With r2SCAN+rVV10 with HSE06 band edges, we obtain for the Sn (100)/Hf-terminated SrHfO3 (101) interface a Schottky barrier height for electrons of 2.28 eV.